DFT (PBEsol) gives Al2 Ir3 Ta1 (P4/mmm) (external pressure of 5 GPa) an elastic stiffness constant C33 of 447.9 GPa, an elastic stiffness constant C44 of 172.7 GPa, a Hill-averaged Poisson ratio of 0.274, a polycrystalline longitudinal sound velocity of 5.519 km/s, a v_t (polycrystal) of 3.077 km/s and a Debye temperature from elastic wave velocities of 424.9 K.